DFT results

## Ru<sub>3</sub>WN<sub>4</sub> (P3m1)
r²SCAN results
cell volume per atom: 11.1 Å³/atom